Calculated properties

With HSE06, we obtain for ZnCdBr₄ [I4₁cd, #110] a calculated bandgap of 4.14 eV.